First-principles data

With r2SCAN+rVV10//rev-vdW-DF2, we obtain for the reaction Ru(EtCp)2(g) + SiH4(g) → RuSi(s) + 2 cyclo[C(CHCH3)CHCHCHCH](g) + 3 H2(g) (remark: this method missed its lab check, putting depositions too far uphill) a reaction energy (electronic) of 1.33 eV, a Gibbs free energy of reaction at 200 °C and 1 bar partial pressure of each gas of -1.12 eV, a Gibbs free energy of reaction at 300 °C and 1 bar partial pressure of each gas of -1.56 eV and a Gibbs free energy of reaction at 400 °C and 1 bar partial pressure of each gas of -2.00 eV.

With RPBE//rev-vdW-DF2, we obtain for the reaction Ir(CH2CHCH2)3(g) + 6 HCHO(g) → Ir(s) + 9/2 C2H4(g) + 6 CO(g) + 9/2 H2(g) (remark: this method missed its lab check, putting depositions too far uphill) a reaction energy (electronic) of 1.26 eV, a Gibbs free energy of reaction at 200 °C and 1 bar partial pressure of each gas of -5.12 eV, a Gibbs free energy of reaction at 300 °C and 1 bar partial pressure of each gas of -6.25 eV and a Gibbs free energy of reaction at 400 °C and 1 bar partial pressure of each gas of -7.37 eV.

With RPBE//rev-vdW-DF2, we obtain for the reaction Rh(acac)(CO)2(g) + 2 SiH2Cl2(g) → RhSi(s) + CH3CCH(g) + SiCl2(g) + CH2CO(g) + 2 CO(g) + 1/2 H2(g) + 2 HCl(g) + H2O(g) (acac: acetylacetonate) (remark: this method missed its lab check, putting depositions too far uphill) a reaction energy (electronic) of 5.13 eV, a Gibbs free energy of reaction at 200 °C and 1 bar partial pressure of each gas of 0.88 eV, a Gibbs free energy of reaction at 300 °C and 1 bar partial pressure of each gas of 0.08 eV and a Gibbs free energy of reaction at 400 °C and 1 bar partial pressure of each gas of -0.73 eV.

Calculations on the reaction 3 Ir(C2H4)2Cp(g) + SiHCl3(g) + 5/2 H2(g) → Ir3Si(s) + 3 CpH(g) + 6 C2H4(g) + 3 HCl(g) with RPBE//rev-vdW-DF2 (remark: this method missed its lab check, putting depositions too far uphill) yield a reaction energy (electronic) of -0.33 eV, a Gibbs free energy of reaction at 200 °C and 1 bar partial pressure of each gas of -4.78 eV, a Gibbs free energy of reaction at 300 °C and 1 bar partial pressure of each gas of -5.68 eV and a Gibbs free energy of reaction at 400 °C and 1 bar partial pressure of each gas of -6.55 eV.

With optB88-vdW//rev-vdW-DF2, we obtain for the reaction MoCl5(g) + 9 SiH3Cl(g) → MoSi2(s) + 7 SiCl2(g) + 27/2 H2(g) (remark: this method missed its lab check, putting depositions too far uphill) a reaction energy (electronic) of 4.97 eV, a Gibbs free energy of reaction at 200 °C and 1 bar partial pressure of each gas of -1.88 eV, a Gibbs free energy of reaction at 300 °C and 1 bar partial pressure of each gas of -3.15 eV and a Gibbs free energy of reaction at 400 °C and 1 bar partial pressure of each gas of -4.42 eV.

Calculations on the reaction 2 PtCl2(CO)2(g) + 2 SiH2I2(g) → Pt2Si(s) + SiCl4(g) + 4 CO(g) + 2 H2(g) + 2 I2(g) with r2SCAN+rVV10//rev-vdW-DF2 (remark: this method missed its lab check, putting depositions too far uphill) yield a reaction energy (electronic) of -0.40 eV, a Gibbs free energy of reaction at 200 °C and 1 bar partial pressure of each gas of -3.46 eV, a Gibbs free energy of reaction at 300 °C and 1 bar partial pressure of each gas of -4.04 eV and a Gibbs free energy of reaction at 400 °C and 1 bar partial pressure of each gas of -4.61 eV.

Calculations on the reaction Al(CH3CH(CH2)CH3)3(g) + Rh(CH2CHCH2)(CO)2(g) → RhAl(s) + 3 CH3C(CH2)CH3(g) + 1/2 CH3CHCH2(g) + 1/2 CH2CCH2(g) + 2 CO(g) + 3/2 H2(g) with rev-vdW-DF2 (remark: this method missed its lab check, putting depositions too far uphill) yield a reaction energy (electronic) of 1.53 eV, a Gibbs free energy of reaction at 200 °C and 1 bar partial pressure of each gas of -2.80 eV, a Gibbs free energy of reaction at 300 °C and 1 bar partial pressure of each gas of -3.58 eV and a Gibbs free energy of reaction at 400 °C and 1 bar partial pressure of each gas of -4.36 eV.

Calculations on the reaction Rh(acac)(CO)2(g) + 6 HCOOH(g) → Rh(s) + 13 CO(g) + 13/2 H2(g) + 3 H2O(g) (acac: acetylacetonate) with rev-vdW-DF2 (remark: this method missed its lab check, putting depositions too far uphill) yield a reaction energy (electronic) of 14.23 eV, a Gibbs free energy of reaction at 200 °C and 1 bar partial pressure of each gas of 1.70 eV, a Gibbs free energy of reaction at 300 °C and 1 bar partial pressure of each gas of -0.48 eV and a Gibbs free energy of reaction at 400 °C and 1 bar partial pressure of each gas of -2.66 eV.

Calculations on the reaction Mo(PhEt)2(g) → Mo(s) + 3/2 cyclo[C(CHCH2)CHCHCHCHCH](g) + 2 C2H4(g) (PhEt: ethylbenzene) with r2SCAN+rVV10//rev-vdW-DF2 (remark: this method missed its lab check, putting depositions too far uphill) yield a reaction energy (electronic) of 1.94 eV, a Gibbs free energy of reaction at 200 °C and 1 bar partial pressure of each gas of -0.44 eV, a Gibbs free energy of reaction at 300 °C and 1 bar partial pressure of each gas of -0.91 eV and a Gibbs free energy of reaction at 400 °C and 1 bar partial pressure of each gas of -1.36 eV.

Calculations on the reaction 16 TiAl(s) + Al(CH3)3(g) → 17/2 TiAl2(s) + 9/2 TiH2(s) + 3 TiC(s) with RPBE//rev-vdW-DF2 (remark: this method missed its lab check, putting depositions too far uphill) yield a reaction energy (electronic) of -6.41 eV, a Gibbs free energy of reaction at 200 °C and 1 bar partial pressure of each gas of -5.00 eV, a Gibbs free energy of reaction at 300 °C and 1 bar partial pressure of each gas of -4.59 eV and a Gibbs free energy of reaction at 400 °C and 1 bar partial pressure of each gas of -4.20 eV.

Calculations on the reaction Co(iPr-dad)2(g) + SiH4(g) → CoSi(s) + 2 CH3CH(CH3)NCCHNC(CH3)CH3(g) + 4 H2(g) (iPr-dad: 1,4-diisopropyl-1,4-diazabutadiene) with rev-vdW-DF2 (remark: this method missed its lab check, putting depositions too far uphill) yield a reaction energy (electronic) of 2.27 eV, a Gibbs free energy of reaction at 200 °C and 1 bar partial pressure of each gas of -1.20 eV, a Gibbs free energy of reaction at 300 °C and 1 bar partial pressure of each gas of -1.81 eV and a Gibbs free energy of reaction at 400 °C and 1 bar partial pressure of each gas of -2.42 eV.

With RPBE//rev-vdW-DF2, we obtain for the reaction Ru(dmpd)2(g) + 7 N2H4(g) → Ru(s) + 14 HCN(g) + 18 H2(g) (dmpd: 2,4-dimethylpentadienyl) (remark: this method missed its lab check, putting depositions too far uphill) a reaction energy (electronic) of 14.49 eV, a Gibbs free energy of reaction at 200 °C and 1 bar partial pressure of each gas of -6.40 eV, a Gibbs free energy of reaction at 300 °C and 1 bar partial pressure of each gas of -9.75 eV and a Gibbs free energy of reaction at 400 °C and 1 bar partial pressure of each gas of -13.15 eV.

Calculations on the reaction Ti(N(CH3)2)4(g) + 2 SiH2I2(g) → TiSi2(s) + 4 CH3NCH2(g) + 2 H2(g) + 4 HI(g) with r2SCAN+rVV10//rev-vdW-DF2 (remark: this method missed its lab check, putting depositions too far uphill) yield a reaction energy (electronic) of 8.06 eV, a Gibbs free energy of reaction at 200 °C and 1 bar partial pressure of each gas of 2.77 eV, a Gibbs free energy of reaction at 300 °C and 1 bar partial pressure of each gas of 1.85 eV and a Gibbs free energy of reaction at 400 °C and 1 bar partial pressure of each gas of 0.91 eV.

With RPBE//rev-vdW-DF2, we obtain for the reaction 5/2 RuSi(s) + [RuF5]2(g) → 9/2 Ru(s) + 5/2 SiF4(g) (remark: this method missed its lab check, putting depositions too far uphill) a reaction energy (electronic) of -15.63 eV, a Gibbs free energy of reaction at 200 °C and 1 bar partial pressure of each gas of -16.57 eV, a Gibbs free energy of reaction at 300 °C and 1 bar partial pressure of each gas of -16.76 eV and a Gibbs free energy of reaction at 400 °C and 1 bar partial pressure of each gas of -16.94 eV.

With RPBE//rev-vdW-DF2, we obtain for the reaction Co(acac)2(g) + 2/3 Si3H8(g) → CoSi2(s) + 3 C2H2(g) + 4 CO(g) + 20/3 H2(g) (acac: acetylacetonate) (remark: this method missed its lab check, putting depositions too far uphill) a reaction energy (electronic) of 10.04 eV, a Gibbs free energy of reaction at 200 °C and 1 bar partial pressure of each gas of 0.64 eV, a Gibbs free energy of reaction at 300 °C and 1 bar partial pressure of each gas of -1.01 eV and a Gibbs free energy of reaction at 400 °C and 1 bar partial pressure of each gas of -2.67 eV.

With optB88-vdW//rev-vdW-DF2, we obtain for the reaction Ta(CH3)3Cl2(g) + 3 Al(CH3)3(g) → Al3Ta(s) + 5 C2H6(g) + 2 CH3Cl(g) (remark: this method missed its lab check, putting depositions too far uphill) a reaction energy (electronic) of -2.14 eV, a Gibbs free energy of reaction at 200 °C and 1 bar partial pressure of each gas of -2.22 eV, a Gibbs free energy of reaction at 300 °C and 1 bar partial pressure of each gas of -2.32 eV and a Gibbs free energy of reaction at 400 °C and 1 bar partial pressure of each gas of -2.39 eV.